Computed values

## gaseous GeF4(OH2), name: aquatetrafluorogermanium
binary-encounter-Bethe (BEB) theory on G0W0 levels//ωB97X-D3(BJ) results
remark: not checked against measurements
Maxwellian-averaged ionization rate coefficient at an electron temperature of 2 eV: 2.3e-17 m³/s
Maxwellian-averaged ionization rate coefficient at an electron temperature of 3 eV: 4.1e-16 m³/s
Maxwellian-averaged ionization rate coefficient at an electron temperature of 5 eV: 4.9e-15 m³/s
Maxwellian-averaged ionization rate coefficient at an electron temperature of 10 eV: 4e-14 m³/s

## gaseous YCp3, name: tris(cyclopentadienyl)yttrium
binary-encounter-Bethe (BEB) theory on G0W0 levels//ωB97X-D3(BJ) results
remark: not checked against measurements
Maxwellian-averaged ionization rate coefficient at an electron temperature of 2 eV: 2.4e-15 m³/s
Maxwellian-averaged ionization rate coefficient at an electron temperature of 3 eV: 1.4e-14 m³/s
Maxwellian-averaged ionization rate coefficient at an electron temperature of 5 eV: 7.3e-14 m³/s
Maxwellian-averaged ionization rate coefficient at an electron temperature of 10 eV: 3.3e-13 m³/s